Calculated properties

Ta3MoAs3P [Cm], (010) surface, 5.0 Å film by HSE06 -> electronic DOS in a window of about ±0.2 eV centered on the Fermi energy 0.279 states/eV per atom
Sc4InGaN2 [P-6m2] by r2SCAN+SOC -> electronic DOS in a window of about ±0.2 eV centered on the Fermi energy 0.501 states/eV per atom
Fe3PtNi2 [P4/mmm], (110) surface plane, film thickness 3.6 Å by HSEsol -> electronic DOS in a window of about ±0.2 eV centered on the Fermi energy 0.286 states/eV per atom, largest single-site spin moment (m_max) 3.487 μ_B
Ti2MnIn [P4/mmm] by r2SCAN+rVV10 -> electronic DOS in a window of about ±0.2 eV centered on the Fermi energy 0.405 states/eV per atom, average Fermi velocity 2.606 10⁵ m/s